Computed values

Q: What does r²SCAN give for Ag4Al5 (Cm)?
A: The absorption cross section per unit volume of a small sphere in water from 400 to 700 nm is 8.6 μm²/μm³ and the absorption cross section per unit volume of a small sphere in water from 700 to 1350 nm is 2.3 μm²/μm³.

Task: estimate the r2SCAN+U+rVV10 result for CdFe2Br8 (C2/m).
Answer: electron effective mass along the b axis 13 m₀ and effective mass of electrons along the crystallographic c axis 18 m₀

Task: estimate the r²SCAN result for Mg3HfPd12 (P4/mmm).
Answer: absorption cross section per unit volume of a small sphere in water from 400 to 700 nm 14 μm²/μm³ and absorption cross section per unit volume of a small sphere in water from 700 to 1350 nm 6.8 μm²/μm³

Task: estimate the r2SCAN shifted to the HSE06 gap result for cubic Ba2BiInO6 (#201).
Answer: long-wavelength refractive index 2.25, high-frequency relative permittivity 5.08, refractive index at 589 nm 2.29, lowest photon energy with direct absorption coefficient α_dir ≥ 1 μm⁻¹ 1.53 eV, calculated optical absorption onset relative to E_g 0.41 eV and lowest photon energy with direct absorption coefficient α_dir ≥ 10 μm⁻¹ 2.69 eV